Task: estimate the r2SCAN result for asymmetric Σ75 boundary between bcc Mo grains with (3 -4 0) and (2 -11 10) boundary planes, misorientation 52.2°, with an interstitial F atom (site ranked 41 of 129 by stability with a machine-learned interatomic potential (1 = most stable), 0.67 solute atoms/nm²) (remark: not checked against measurements; it moved off that site as it relaxed).
Answer: segregation energy relative to the most stable bulk Mo site (negative = bound) -2.49 eV